rSCAN gives Zr5TiO6 (space group #174) (remark: doubtful: it includes the strain energy of another functional's geometry) an enthalpy of formation of -2.93 eV per atom.
r2SCAN+SOC gives MoAlSi (space group #43) an enthalpy of formation of -0.39 eV per atom.
DFT (PBEsol) predicts that RbKAg2Se2 (space group #99) has an enthalpy of formation of -0.63 eV per atom.
PET-OMat-S (machine-learned potential) gives Au3Al (space group Immm) an enthalpy of formation of -0.26 eV per atom.
hybrid DFT (HSE06) gives In3BSbPAs2 (space group #8) an enthalpy of formation of 0.01 eV per atom.
RPA@r2SCAN gives Mo2C (space group #164) an enthalpy of formation of -0.09 eV per atom. As measured, Mo2C (phase not stated) has a formation enthalpy of -11 kcal/mol (298 K, combustion calorimetry).
optB86b-vdW gives Y4As3N (space group Pm-3m) an enthalpy of formation of -1.40 eV per atom.
OFR2 predicts that A15 Nb3Si has an enthalpy of formation of -0.39 eV per atom.
rev-vdW-DF2 predicts that Ca2SeTe (space group P4/mmm) has an enthalpy of formation of -1.89 eV per atom.
DFT-LDA predicts that MoSn2 (space group #140) has an enthalpy of formation of -0.05 eV per atom.
PET-OMat-S+D3(BJ) (machine-learned potential) predicts that In2Al2GaP4As (space group #44) has an enthalpy of formation of -0.36 eV per atom.
PET-MAD-S 1.6+D3(BJ) (machine-learned potential) gives AgZn2AlS4 (space group I-42m) an enthalpy of formation of -1.00 eV per atom.
WC gives NaGeP (space group #160) (remark: doubtful: it includes the strain energy of another functional's geometry) an enthalpy of formation of -0.30 eV per atom.
rev-vdW-DF2 predicts that Na2GeClBr3 (space group Immm) has an enthalpy of formation of -1.29 eV per atom.
MACE-MPA-0 (machine-learned potential) predicts that ordered Ag2Te0.5Se0.5 (space group #99) has an enthalpy of formation of -0.08 eV per atom.
optB86b-vdW gives HfZrC (space group Pmn21) an enthalpy of formation of -0.67 eV per atom.
rev-vdW-DF2 predicts that BTeF (space group #156) has an enthalpy of formation of -1.03 eV per atom.
DFT (r2SCAN) gives BaY2O4 (space group #227) an enthalpy of formation of -3.57 eV per atom.
hybrid DFT (HSE06) gives CoCuAu8 (space group #65) (remark: not the ground state; doubtful) an enthalpy of formation of -0.04 eV per atom.
hybrid DFT (HSE06) predicts that LaCoAl5 (space group #123) (remark: doubtful: it includes the strain energy of another functional's geometry) has an enthalpy of formation of -0.34 eV per atom.
DFT (PBEsol) gives Na2AuF (space group R-3m) an enthalpy of formation of -1.34 eV per atom.
PET-OMAD-S (machine-learned potential) predicts that stannite Cu2ZnSiS4 (space group #121) has an enthalpy of formation of -0.60 eV per atom.
DFT-LDA predicts that Ba4As (space group #221) has an enthalpy of formation of -0.43 eV per atom.
MACE-MPA-0 (machine-learned potential) gives YTi2TaO8 (space group I-4m2) an enthalpy of formation of -3.15 eV per atom.
DFT (r2SCAN) gives ZrSiO4 (space group #216) an enthalpy of formation of -3.25 eV per atom. Measurements on ZrSiO4 (zircon, I41/amd) find a formation enthalpy of -2034.2 kJ/mol (298 K).
PET-MAD-S 1.6 (machine-learned potential) gives K2Au2SeS (space group Pmc21) an enthalpy of formation of -0.87 eV per atom.
MACE-MPA-0 (machine-learned potential) gives Mg2KInS4 (space group #121) an enthalpy of formation of -1.10 eV per atom.
DFT-LDA gives CsKC8N6 (space group #8) (remark: doubtful: it includes the strain energy of another functional's geometry) an enthalpy of formation of 0.11 eV per atom.
DFT (r2SCAN) predicts that BaIn2Se4 (space group #97) has an enthalpy of formation of -1.24 eV per atom.
r2SCAN+D3(BJ)-ATM predicts that KAlSiO4 (space group I-4) has an enthalpy of formation of -3.02 eV per atom. In experiments on KAlSiO4 (kaliophilite), the formation enthalpy is -2121.3 kJ/mol (298 K).
r2SCAN+rVV10 gives MnCoB (space group #46) an enthalpy of formation of -0.34 eV per atom.
DFT (PBEsol) predicts that Sr2CdSe3 (space group #71) has an enthalpy of formation of -1.49 eV per atom.